rucklidgeite (PbBi₂Te₄)
functional: r²SCAN+rVV10
electron effective mass: 0.20 m_0

TlTaS3 [Pnma]
functional: r²SCAN
electron effective mass: 0.89 m_0

YScO₃ [R3̄]
functional: r²SCAN
electron effective mass: 1.70 m_0

AgGaCr₄Se₈ [F4̄3m]
functional: r²SCAN
electron effective mass: 0.13 m_0

Ba₃Ca₃As₄P₂ [P6̄2m]
functional: r²SCAN+rVV10
electron effective mass: 0.39 m_0

C₁₈H₂₀N₂NiO₄ [P1̄]
functional: r²SCAN+rVV10
electron effective mass: 38.00 m_0

NiPSe3 [C2/m]
functional: r²SCAN+rVV10
electron effective mass: 1.80 m_0

C6H28As4N2O20Zn4 [P-1]
functional: r²SCAN+rVV10
electron effective mass: 0.66 m_0

Sr₈P₅Cl [I4̄]
functional: r²SCAN+rVV10
electron effective mass: 0.58 m_0

K₂Ag₂HfTe₄ [C222]
functional: r²SCAN+rVV10
electron effective mass: 0.58 m_0

C₁₅H₁₈N₂O₄S [P1̄]
functional: r²SCAN+rVV10
electron effective mass: 8.60 m_0

Rb₂KAsBr₆ [Fm3̄m]
functional: r²SCAN+rVV10
electron effective mass: 0.57 m_0

SrSn₃I₈ [R3̄m]
functional: r²SCAN+rVV10
electron effective mass: 0.44 m_0

LaPr2SmO4Se3 [Amm2]
functional: r²SCAN
electron effective mass: 0.31 m_0

C₂₂H₂₅NO₅S [P1]
functional: r²SCAN+rVV10
electron effective mass: 40.00 m_0

Ca4BiO(PO4)3 [P21/m]
functional: r²SCAN
electron effective mass: 1.80 m_0